Relaxed structures from a DFT study of CHC(CF3)O adsorbed on Ir(100)

They can include metastable forms and reference structures, such as a clean host or a free molecule. Learned potentials proposed many of the starting structures, and made any amorphous part.

A slab (C3F3HIr80O), relaxed in rev-vdW-DF2 with the first 48 atoms held:
88
Lattice="10.9144 0 0 0 10.9144 0 0 0 25" pbc="T T F"
Ir 0 0 6
Ir 2.729 0 6
Ir 5.457 0 6
Ir 8.186 0 6
Ir 0 2.729 6
Ir 2.729 2.729 6
Ir 5.457 2.729 6
Ir 8.186 2.729 6
Ir 0 5.457 6
Ir 2.729 5.457 6
Ir 5.457 5.457 6
Ir 8.186 5.457 6
Ir 0 8.186 6
Ir 2.729 8.186 6
Ir 5.457 8.186 6
Ir 8.186 8.186 6
Ir 1.364 1.364 7.929
Ir 4.093 1.364 7.929
Ir 6.822 1.364 7.929
Ir 9.55 1.364 7.929
Ir 1.364 4.093 7.929
Ir 4.093 4.093 7.929
Ir 6.822 4.093 7.929
Ir 9.55 4.093 7.929
Ir 1.364 6.822 7.929
Ir 4.093 6.822 7.929
Ir 6.822 6.822 7.929
Ir 9.55 6.822 7.929
Ir 1.364 9.55 7.929
Ir 4.093 9.55 7.929
Ir 6.822 9.55 7.929
Ir 9.55 9.55 7.929
Ir 0 0 9.859
Ir 2.729 0 9.859
Ir 5.457 0 9.859
Ir 8.186 0 9.859
Ir 0 2.729 9.859
Ir 2.729 2.729 9.859
Ir 5.457 2.729 9.859
Ir 8.186 2.729 9.859
Ir 0 5.457 9.859
Ir 2.729 5.457 9.859
Ir 5.457 5.457 9.859
Ir 8.186 5.457 9.859
Ir 0 8.186 9.859
Ir 2.729 8.186 9.859
Ir 5.457 8.186 9.859
Ir 8.186 8.186 9.859
Ir 1.368 1.37 11.819
Ir 4.09 1.362 11.824
Ir 6.803 1.385 11.835
Ir 9.542 1.359 11.805
Ir 1.369 4.084 11.822
Ir 4.093 4.094 11.839
Ir 6.812 4.095 11.822
Ir 9.546 4.1 11.809
Ir 1.382 6.798 11.837
Ir 4.098 6.824 11.83
Ir 6.83 6.83 11.806
Ir 9.559 6.82 11.819
Ir 1.358 9.544 11.805
Ir 4.094 9.549 11.81
Ir 9.552 9.548 11.815
Ir 6.83 9.559 11.803
Ir 8.202 2.729 13.636
Ir 10.876 2.721 13.631
Ir 8.19 5.467 13.635
Ir 10.906 5.454 13.644
Ir 0.003 8.186 13.638
Ir 2.727 8.206 13.636
Ir 5.472 8.212 13.625
Ir 8.19 8.191 13.635
Ir 2.721 10.893 13.628
Ir 5.457 10.907 13.635
Ir 8.185 10.913 13.635
Ir 10.91 10.908 13.635
Ir 2.622 2.682 13.684
Ir 5.52 2.729 13.705
Ir 5.517 5.492 13.699
Ir 2.693 5.466 13.777
O 3.986 3.015 15.245
C 4.259 5.457 15.275
C 3.546 4.27 15.594
H 4.208 6.287 15.987
F 1.734 3.259 16.799
C 2.688 4.209 16.861
F 2.091 5.395 17.107
F 3.484 3.92 17.921

A slab (C3F3HIr80O), relaxed in rev-vdW-DF2 with the first 48 atoms held:
88
Lattice="10.9144 0 0 0 10.9144 0 0 0 25" pbc="T T F"
Ir 0 0 6
Ir 2.729 0 6
Ir 5.457 0 6
Ir 8.186 0 6
Ir 0 2.729 6
Ir 2.729 2.729 6
Ir 5.457 2.729 6
Ir 8.186 2.729 6
Ir 0 5.457 6
Ir 2.729 5.457 6
Ir 5.457 5.457 6
Ir 8.186 5.457 6
Ir 0 8.186 6
Ir 2.729 8.186 6
Ir 5.457 8.186 6
Ir 8.186 8.186 6
Ir 1.364 1.364 7.929
Ir 4.093 1.364 7.929
Ir 6.822 1.364 7.929
Ir 9.55 1.364 7.929
Ir 1.364 4.093 7.929
Ir 4.093 4.093 7.929
Ir 6.822 4.093 7.929
Ir 9.55 4.093 7.929
Ir 1.364 6.822 7.929
Ir 4.093 6.822 7.929
Ir 6.822 6.822 7.929
Ir 9.55 6.822 7.929
Ir 1.364 9.55 7.929
Ir 4.093 9.55 7.929
Ir 6.822 9.55 7.929
Ir 9.55 9.55 7.929
Ir 0 0 9.859
Ir 2.729 0 9.859
Ir 5.457 0 9.859
Ir 8.186 0 9.859
Ir 0 2.729 9.859
Ir 2.729 2.729 9.859
Ir 5.457 2.729 9.859
Ir 8.186 2.729 9.859
Ir 0 5.457 9.859
Ir 2.729 5.457 9.859
Ir 5.457 5.457 9.859
Ir 8.186 5.457 9.859
Ir 0 8.186 9.859
Ir 2.729 8.186 9.859
Ir 5.457 8.186 9.859
Ir 8.186 8.186 9.859
Ir 6.8 1.341 11.844
Ir 1.355 1.368 11.8
Ir 4.092 1.368 11.819
Ir 9.537 1.367 11.812
Ir 1.355 4.102 11.808
Ir 4.09 4.094 11.812
Ir 6.827 4.084 11.807
Ir 9.549 4.094 11.816
Ir 1.372 6.829 11.831
Ir 4.091 6.823 11.823
Ir 6.827 6.816 11.813
Ir 9.555 6.823 11.821
Ir 1.367 9.545 11.822
Ir 9.547 9.545 11.817
Ir 4.091 9.559 11.837
Ir 6.809 9.553 11.835
Ir 2.664 0.043 13.622
Ir 8.206 0 13.644
Ir 10.899 0.004 13.633
Ir 2.721 2.738 13.63
Ir 5.455 2.744 13.637
Ir 8.185 2.731 13.638
Ir 10.913 2.73 13.635
Ir 2.727 5.442 13.635
Ir 5.463 5.439 13.626
Ir -0.001 5.457 13.64
Ir 8.187 5.452 13.638
Ir -0.001 8.187 13.645
Ir 8.184 8.179 13.639
Ir 5.484 0.013 13.718
Ir 5.47 8.149 13.687
Ir 2.732 8.204 13.726
C 4.206 8.296 15.314
O 4.718 10.634 15.652
H 4.045 7.418 15.953
C 4.231 9.524 16.04
C 3.695 9.557 17.487
F 2.686 8.675 17.653
F 3.253 10.777 17.826
F 4.694 9.212 18.337

A slab (C3F3HIr80O), relaxed in rev-vdW-DF2 with the first 48 atoms held:
88
Lattice="10.9144 0 0 0 10.9144 0 0 0 25" pbc="T T F"
Ir 0 0 6
Ir 2.729 0 6
Ir 5.457 0 6
Ir 8.186 0 6
Ir 0 2.729 6
Ir 2.729 2.729 6
Ir 5.457 2.729 6
Ir 8.186 2.729 6
Ir 0 5.457 6
Ir 2.729 5.457 6
Ir 5.457 5.457 6
Ir 8.186 5.457 6
Ir 0 8.186 6
Ir 2.729 8.186 6
Ir 5.457 8.186 6
Ir 8.186 8.186 6
Ir 1.364 1.364 7.929
Ir 4.093 1.364 7.929
Ir 6.822 1.364 7.929
Ir 9.55 1.364 7.929
Ir 1.364 4.093 7.929
Ir 4.093 4.093 7.929
Ir 6.822 4.093 7.929
Ir 9.55 4.093 7.929
Ir 1.364 6.822 7.929
Ir 4.093 6.822 7.929
Ir 6.822 6.822 7.929
Ir 9.55 6.822 7.929
Ir 1.364 9.55 7.929
Ir 4.093 9.55 7.929
Ir 6.822 9.55 7.929
Ir 9.55 9.55 7.929
Ir 0 0 9.859
Ir 2.729 0 9.859
Ir 5.457 0 9.859
Ir 8.186 0 9.859
Ir 0 2.729 9.859
Ir 2.729 2.729 9.859
Ir 5.457 2.729 9.859
Ir 8.186 2.729 9.859
Ir 0 5.457 9.859
Ir 2.729 5.457 9.859
Ir 5.457 5.457 9.859
Ir 8.186 5.457 9.859
Ir 0 8.186 9.859
Ir 2.729 8.186 9.859
Ir 5.457 8.186 9.859
Ir 8.186 8.186 9.859
Ir 1.362 1.365 11.812
Ir 4.098 1.355 11.807
Ir 6.821 1.365 11.816
Ir 9.54 1.373 11.807
Ir 1.363 4.094 11.823
Ir 4.098 4.087 11.813
Ir 6.826 4.095 11.821
Ir 9.558 4.101 11.831
Ir 1.362 6.83 11.838
Ir 4.08 6.825 11.836
Ir 6.818 6.816 11.816
Ir 9.554 6.816 11.822
Ir 4.071 9.527 11.844
Ir 1.363 9.554 11.819
Ir 6.809 9.553 11.811
Ir 9.541 9.553 11.801
Ir 2.726 0.015 13.637
Ir 5.456 0.002 13.638
Ir 8.184 0.001 13.635
Ir 10.906 0.01 13.63
Ir 2.735 2.71 13.626
Ir 5.458 2.724 13.638
Ir 8.185 2.728 13.64
Ir 10.913 2.713 13.635
Ir 5.456 5.45 13.639
Ir 8.184 5.458 13.645
Ir 5.478 8.186 13.644
Ir 8.169 8.189 13.633
Ir 10.847 8.23 13.625
Ir 2.742 5.421 13.688
Ir 0 5.473 13.725
Ir 2.759 8.198 13.716
C 1.48 5.563 15.313
O 1.939 7.914 15.632
H 1.321 4.688 15.954
C 1.459 6.799 16.022
C 0.866 6.869 17.445
F 0.152 7.996 17.616
F 0.065 5.815 17.702
F 1.872 6.86 18.351

A slab (C3F3HIr80O), relaxed in rev-vdW-DF2 with the first 48 atoms held:
88
Lattice="10.9144 0 0 0 10.9144 0 0 0 25" pbc="T T F"
Ir 0 0 6
Ir 2.729 0 6
Ir 5.457 0 6
Ir 8.186 0 6
Ir 0 2.729 6
Ir 2.729 2.729 6
Ir 5.457 2.729 6
Ir 8.186 2.729 6
Ir 0 5.457 6
Ir 2.729 5.457 6
Ir 5.457 5.457 6
Ir 8.186 5.457 6
Ir 0 8.186 6
Ir 2.729 8.186 6
Ir 5.457 8.186 6
Ir 8.186 8.186 6
Ir 1.364 1.364 7.929
Ir 4.093 1.364 7.929
Ir 6.822 1.364 7.929
Ir 9.55 1.364 7.929
Ir 1.364 4.093 7.929
Ir 4.093 4.093 7.929
Ir 6.822 4.093 7.929
Ir 9.55 4.093 7.929
Ir 1.364 6.822 7.929
Ir 4.093 6.822 7.929
Ir 6.822 6.822 7.929
Ir 9.55 6.822 7.929
Ir 1.364 9.55 7.929
Ir 4.093 9.55 7.929
Ir 6.822 9.55 7.929
Ir 9.55 9.55 7.929
Ir 0 0 9.859
Ir 2.729 0 9.859
Ir 5.457 0 9.859
Ir 8.186 0 9.859
Ir 0 2.729 9.859
Ir 2.729 2.729 9.859
Ir 5.457 2.729 9.859
Ir 8.186 2.729 9.859
Ir 0 5.457 9.859
Ir 2.729 5.457 9.859
Ir 5.457 5.457 9.859
Ir 8.186 5.457 9.859
Ir 0 8.186 9.859
Ir 2.729 8.186 9.859
Ir 5.457 8.186 9.859
Ir 8.186 8.186 9.859
Ir 1.383 1.344 11.835
Ir 4.095 1.366 11.824
Ir 6.818 1.358 11.82
Ir 9.558 1.37 11.805
Ir 1.355 4.084 11.803
Ir 4.092 4.094 11.81
Ir 6.828 4.099 11.805
Ir 9.548 4.095 11.815
Ir 1.356 6.813 11.806
Ir 4.088 6.819 11.83
Ir 6.804 6.845 11.837
Ir 9.542 6.823 11.819
Ir 1.374 9.548 11.822
Ir 4.093 9.549 11.839
Ir 9.554 9.544 11.809
Ir 6.816 9.559 11.822
Ir 8.225 0.007 13.631
Ir 10.898 -0.001 13.636
Ir 0 2.73 13.635
Ir 2.729 2.736 13.635
Ir 8.191 2.735 13.635
Ir 5.464 2.751 13.628
Ir 2.715 5.431 13.625
Ir 5.458 5.437 13.636
Ir 8.182 5.457 13.638
Ir 10.911 5.452 13.635
Ir 8.194 8.189 13.643
Ir 10.911 8.177 13.635
Ir 2.665 0 13.704
Ir 5.564 0.046 13.684
Ir 2.67 8.151 13.699
Ir 5.493 8.177 13.776
O 4.198 10.63 15.245
C 3.93 8.188 15.275
C 4.639 9.376 15.594
H 3.982 7.357 15.987
F 6.432 10.41 16.808
C 5.499 9.439 16.861
F 6.12 8.264 17.091
F 4.7 9.699 17.927

A slab (C3F3HIr80O), relaxed in rev-vdW-DF2 with the first 48 atoms held:
88
Lattice="10.9144 0 0 0 10.9144 0 0 0 25" pbc="T T F"
Ir 0 0 6
Ir 2.729 0 6
Ir 5.457 0 6
Ir 8.186 0 6
Ir 0 2.729 6
Ir 2.729 2.729 6
Ir 5.457 2.729 6
Ir 8.186 2.729 6
Ir 0 5.457 6
Ir 2.729 5.457 6
Ir 5.457 5.457 6
Ir 8.186 5.457 6
Ir 0 8.186 6
Ir 2.729 8.186 6
Ir 5.457 8.186 6
Ir 8.186 8.186 6
Ir 1.364 1.364 7.929
Ir 4.093 1.364 7.929
Ir 6.822 1.364 7.929
Ir 9.55 1.364 7.929
Ir 1.364 4.093 7.929
Ir 4.093 4.093 7.929
Ir 6.822 4.093 7.929
Ir 9.55 4.093 7.929
Ir 1.364 6.822 7.929
Ir 4.093 6.822 7.929
Ir 6.822 6.822 7.929
Ir 9.55 6.822 7.929
Ir 1.364 9.55 7.929
Ir 4.093 9.55 7.929
Ir 6.822 9.55 7.929
Ir 9.55 9.55 7.929
Ir 0 0 9.859
Ir 2.729 0 9.859
Ir 5.457 0 9.859
Ir 8.186 0 9.859
Ir 0 2.729 9.859
Ir 2.729 2.729 9.859
Ir 5.457 2.729 9.859
Ir 8.186 2.729 9.859
Ir 0 5.457 9.859
Ir 2.729 5.457 9.859
Ir 5.457 5.457 9.859
Ir 8.186 5.457 9.859
Ir 0 8.186 9.859
Ir 2.729 8.186 9.859
Ir 5.457 8.186 9.859
Ir 8.186 8.186 9.859
Ir 4.088 1.368 11.825
Ir 6.827 1.358 11.806
Ir 9.555 1.365 11.816
Ir 1.371 4.094 11.815
Ir 4.092 4.091 11.831
Ir 6.824 4.096 11.814
Ir 9.551 4.095 11.818
Ir 1.364 6.825 11.823
Ir 4.086 6.819 11.824
Ir 6.818 6.827 11.81
Ir 9.536 6.837 11.804
Ir 4.095 9.545 11.812
Ir 6.824 9.55 11.814
Ir 1.359 9.557 11.819
Ir 9.553 9.556 11.82
Ir 1.374 1.387 11.855
Ir 8.188 0.007 13.637
Ir 10.911 0.016 13.645
Ir 5.496 2.722 13.63
Ir 8.19 2.729 13.636
Ir 5.46 5.459 13.642
Ir 8.169 5.466 13.632
Ir 2.728 8.186 13.643
Ir 5.457 8.181 13.637
Ir 8.183 8.187 13.636
Ir 10.905 8.19 13.636
Ir 2.736 10.881 13.64
Ir 5.465 10.909 13.635
Ir 2.789 2.667 13.706
Ir 0.01 2.777 13.732
Ir 2.697 5.446 13.705
Ir 10.898 5.473 13.672
C 0.48 4.191 15.204
C 1.941 4.413 15.523
O 2.675 3.257 15.603
H 10.709 4.198 16.068
F 1.502 6.427 16.748
C 2.202 5.269 16.776
F 3.51 5.57 16.919
F 1.816 4.591 17.888
